First-principles data

When NbTe<sub>2</sub>IBr (space group P-1, triclinic) is calculated with rev-vdW-DF2, the formation energy is -0.67 eV/atom. We ran DFT (PBEsol) on SnCd<sub>5</sub>S<sub>2</sub>Te<sub>4</sub> (space group Cm, monoclinic) and found that its formation energy is -0.34 eV/atom. We ran DFT-LDA on CsKNa<sub>3</sub>H<sub>5</sub> (space group Cm, monoclinic) and found that its formation energy is -0.12 eV/atom. When MoPd<sub>3</sub> (space group I4/mmm, tetragonal) is calculated with DFT (PBEsol), the formation energy is -0.09 eV/atom. We ran r2SCAN+D3(BJ) on In<sub>2</sub>AlGaO<sub>6</sub> (space group Cm, monoclinic) and found that its formation energy is -2.20 eV/atom. We ran BEEF-vdW on TaVMo<sub>2</sub> (space group C2/m, monoclinic) and found that its formation energy is -0.07 eV/atom. When TiCs₂I₂Br₄ (space group I4/mmm) is calculated with DFT-LDA, the formation energy is -1.74 eV/atom. We ran hybrid DFT (HSE06) on Sn<sub>5</sub>SSe<sub>2</sub>Te<sub>2</sub> (space group R3m, rhombohedral) and found that its formation energy is -0.32 eV/atom.